Calculated properties

cubic diamond (carbon), defect pair of a substitutional Al atom and a substitutional Mg atom, charge 0, spin 1/2, about Cs symmetry, nucleus: C with 3 C at 1.50 to 1.53 Å and 1 Al at 1.93 Å, with the most spin, mean of 2 alike by r2SCAN on HSE06 geometries (remark: in a test radical the isotropic part was over 25% off the all-electron value) => isotropic HFCC for ¹³C 64.4 MHz, dipolar ¹³C hyperfine coupling constant T (A∥ = a_iso + 2T) 25.7 MHz
4H-SiC in P63mc, C on Si's site next to Sc on Si's site, 4H polytype, charge 0, spin 1/2, on the hexagonal site of Si and the quasi-cubic site of Si, about Cs symmetry, nucleus: C with 3 Si at 1.86 to 1.87 Å, with the most spin by PBEsol on HSE06 geometries => isotropic HFCC for ¹³C 65.5 MHz, dipolar ¹³C hyperfine coupling constant T (A∥ = a_iso + 2T) 51.6 MHz, net unpaired spin inside the atomic Voronoi polyhedron 0.588 electrons